Calculated properties

| crystal | space group | functional | result | experiment |
|---|---|---|---|---|
| ilmenite-type CuO3V | R-3 | r2SCAN+rVV10 | density 5.54 g/cm3; energy relative to competing phases -21 meV per atom; atomization energy per atom 5.49 eV atom⁻¹ | - |
| orthorhombic BaBiClO2 | Cmcm | r2SCAN | density 6.22 g/cm3; energy relative to competing phases -58 meV per atom; atomization energy per atom 4.50 eV atom⁻¹ | - |
| Np2Cu4As5 | I4/mmm | r2SCAN | density 9.19 g/cm3; atomization energy per atom 4.08 eV atom⁻¹; Fermi-level density of states 0.42 per eV per atom | - |
| rhombohedral Cs2Cu7Se6 | R32 | r2SCAN | density 5.98 g/cm3; energy relative to competing phases 16 meV per atom; atomization energy per atom 3.42 eV atom⁻¹; Fermi-level density of states 0.25 per eV per atom | - |
| tetragonal tungsten disilicide | - | PBE | density 9.72 g/cm3; energy relative to competing phases -250 meV per atom; atomization energy per atom 6.18 eV atom⁻¹; Fermi-level density of states 0.08 per eV per atom | density 9.88 g/cm³ (tetragonal MoSi2 type) |
| hexagonal thorium ditelluride | P-62m | r2SCAN+rVV10 | density 8.62 g/cm3; energy relative to competing phases -44 meV per atom; atomization energy per atom 5.24 eV atom⁻¹; Fermi-level density of states 0.05 per eV per atom | - |
| tetragonal AlCaPtSi2 | I4mm | r2SCAN | density 5.74 g/cm3; atomization energy per atom 4.80 eV atom⁻¹; Fermi-level density of states 0.27 per eV per atom | - |
| Na2CdCl4 | Pbam | r2SCAN+rVV10 | density 3.10 g/cm3; energy relative to competing phases 3 meV per atom; atomization energy per atom 3.10 eV atom⁻¹ | - |
| tetragonal GaPrSi | I41md | r2SCAN | density 6.14 g/cm3; energy relative to competing phases -15 meV per atom; Fermi-level density of states 0.15 per eV per atom | - |
| cubic calcium metasilicate perovskite | Pm-3m | r2SCAN | density 4.24 g/cm3; energy relative to competing phases 195 meV per atom; atomization energy per atom 6.14 eV atom⁻¹ | density 4.23 g/cm³ (perovskite, 298 K) |
| monoclinic Na2S3Sn2 | C2/c | r2SCAN+rVV10 | density 3.55 g/cm3; energy relative to competing phases 10 meV per atom; atomization energy per atom 3.52 eV atom⁻¹ | - |
| CaAuBi | F-43m | PBE | density 8.75 g/cm3; energy relative to competing phases -102 meV per atom; atomization energy per atom 3.23 eV atom⁻¹; Fermi-level density of states 0.13 per eV per atom | - |